Calculated properties

crystal & space group & method & result \\
\hline
hexagonal BaPt₃Cu₂ & P6/mmm, hexagonal & DFT (PBEsol) & density of states within about 0.2 eV of the Fermi energy 0.526 states/eV per atom; isotropic shear modulus μ (Hill approximation) 65.90 GPa; E_VRH 172.0 GPa; single-crystal elastic constant C11 235.0 GPa; single-crystal elastic constant C12 102.3 GPa; single-crystal elastic constant C13 100.9 GPa \\
Sc2SbSe & R-3m & optB88-vdW+U+SOC & density of states within about 0.2 eV of the Fermi energy 0.503 states/eV per atom \\